Calculations on the oxygen monovacancy in the near-interface region of nitrogen-incorporated SiO2 on the 4H-SiC polar faces (3.9 Å inside amorphous SiO2 from interface 1 between nitrided SiO2 and the (0001) Si face of 4H-SiC, 2-fold Si-coordinated site) with HISS (remark: one site in one model; shallow levels aren't counted) yield a thermodynamically stable charge state with E_F at the 4H-SiC valence band maximum of 2 e and a stable charge state for E_F at the 4H-SiC conduction band minimum of 0.00 e.